Sr<sub>9</sub>P<sub>5</sub>N (Cm, #8)
functional: r²SCAN
volume: 30.7 Å³/atom

Ti<sub>2</sub>GaGe<sub>3</sub> (Amm2, #38), (001) in-plane biaxial strain of +2.4%, no out-of-plane cell relaxation
functional: HSEsol
energy relative to the unstrained cell: 19.02 meV/atom
mean in-plane stress, positive in tension: 7.782 GPa

Ga3AlPAs3 (Amm2)
functional: PBEsol
theoretical band gap: 0.87 eV

rhombohedral Sb<sub>2</sub>Te<sub>3</sub>, shear strain of +3.6% between the [1-100] and [11-20] directions
functional: LDA
lowest optical phonon at the zone centre (negative if imaginary): 50.02 cm⁻¹

InAl4P3As2 (R3m), at 3 GPa
functional: PBEsol
lowest optical phonon at the zone centre (negative if imaginary): 44.01 cm⁻¹
mean electronic relative permittivity: 9.133
long-wavelength refractive index (mean over directions): 3.022
birefringence (extraordinary less ordinary index): 0.022

Nb<sub>4</sub>Pt (Fmmm, #69), at the lattice parameters of Nb<sub>4</sub>Ni
functional: PBEsol
density of states within about 0.2 eV of the Fermi level: 0.939 states/eV per atom

NaScTiPbO<sub>6</sub> (R3, #146)
functional: MACE-MPA-0 (machine-learned potential)
elastic Debye temperature: 458.8 K

BeCu<sub>2</sub> (I4/mmm, #139)
functional: PBEsol
density of states within about 0.2 eV of the Fermi level: 0.258 states/eV per atom
shear modulus (Hill average): 71.22 GPa
Young's modulus (Hill average): 186.2 GPa
elastic constant C11: 203.5 GPa
elastic constant C12: 134.0 GPa
elastic constant C13: 141.6 GPa

Br<sub>4</sub>ICl<sub>3</sub> (Imm2, #44)
functional: LDA
shear modulus (Hill average): 7.71 GPa
Young's modulus (Hill average): 20.02 GPa
highest zone-centre vibration of the computed cell: 275.3 cm⁻¹
energy of mixing from BrCl and BrI in the Cmcm structure: -12.32 meV/atom
Poisson's ratio (Hill average): 0.297

CaYCdAg (F-43m)
functional: PBEsol
bulk modulus: 54 GPa

Ra<sub>3</sub>SrSe<sub>4</sub> (Cmmm, #65), at the lattice parameters of Ra<sub>3</sub>SrS<sub>4</sub>
functional: r²SCAN
mean distance to the nearest neighbour: 3.193 Å
mean distance from the Se site to its 6 nearest neighbours: 3.245 Å

Cs<sub>2</sub>HgSiSe<sub>4</sub> (I-42m, #121)
functional: HISS
remark: without LO-TO splitting
highest zone-center phonon: 426 cm-1

Sn<sub>2</sub>PbGeSe<sub>2</sub>Te<sub>2</sub> (Pm, #6)
functional: rVV10
electron effective mass: 0.31 m_e

NaHgSbS4 (I-4)
functional: GAM
remark: doubtful: it includes the strain energy of another functional's geometry
formation energy: -0.28 eV/atom

ordered Li<sub>3</sub>Sb<sub>0.25</sub>As<sub>0.75</sub> (Pm-3m, #221)
functional: PBEsol
electron effective mass: 0.36 m_e

Al<sub>4</sub>N<sub>3</sub>P (Cm, #8), shear strain of +2.25% between the [010] and [100] directions
functional: DD-RSH-CAM
theoretical smallest direct gap: 1.587 eV

TiRh<sub>2</sub>Pd (P4/mmm, #123)
functional: PBEsol
elastic Debye temperature: 482.6 K

ordered SrAuP<sub>0.5</sub>Sb<sub>0.5</sub> (Amm2, #38)
functional: HSE12s
volume: 25.9 Å³/atom

MgCd2Ge3As6 (C2)
functional: r²SCAN
formation energy: -0.16 eV/atom

MoAl (Fd-3m, #227)
functional: EAM (force field)
remark: without LO-TO splitting
highest zone-center phonon: 250 cm-1

KNa<sub>2</sub>Au<sub>3</sub>SbP (R3m, #160), biaxially strained by -0.8% in the (0001) plane
functional: HSE06
volume: 25.2 Å³/atom

VMo<sub>3</sub>N<sub>4</sub> (P-6m2, #187)
functional: PET-OMat-S (machine-learned potential)
volume: 9.7 Å³/atom

CrC (Fm-3m, #225), biaxially strained by -0.8% in the (110) plane
functional: PET-OMat-S (machine-learned potential)
volume: 8.3 Å³/atom

BaLiSn (P6<sub>3</sub>/mmc, #194)
functional: MS-PBEl
density of states within about 0.2 eV of the Fermi level: 1.045 states/eV per atom